Computed values

Q: What does DFT-r2SCAN give for a dilute Pb solute in Hf4N5Zr (space group I4/m, no. 87)?
A: The enthalpy of dissolution per Pb atom is 4.97 eV, the Pb dissolution enthalpy under solute-saturated conditions is 4.97 eV and the Pb solute misfit volume ΔV is 10.0 Å^3.

Task: estimate the DFT-r2SCAN result for LiRh2Si2 (space group P4/mbm, no. 127).
Answer: calculated density 6.68 g cm⁻³, formation energy with respect to competing phases 2 meV/atom, E_coh 5.14 eV/atom and DOS at the Fermi level 0.21 per eV per atom

Q: What does DFT-HSE06 give for IrO4Sc (space group P21/c, no. 14)?
A: The computed smallest direct gap is 1.34 eV.

Q: What does r2SCAN+rVV10 give for Cd4MnSe4Te (space group I-4, no. 82)?
A: The ΔE_f is -0.71 eV/atom.

Q: What does r2SCAN+rVV10 give for a (0001) slab of SiAs (silicon monoarsenide) (space group P63/mmc, no. 194)?
A: The specific surface energy is 0.14 J/m^2.

Q: What does DFT-r2SCAN give for Pt3Sn2 (space group Cmcm, no. 63)?
A: The magnetization M is 0.00 μB/atom.

Task: estimate the r2SCAN+rVV10 result for a neutral Te vacancy in BiScTe3 (space group R3m) (Te-rich).
Answer: E_f 1.84 eV

Q: What does DFT-HSE06 give for alpha-Bi2O5Se?
A: The computed smallest direct gap is 4.23 eV and the computed band gap including spin-orbit coupling is 3.72 eV.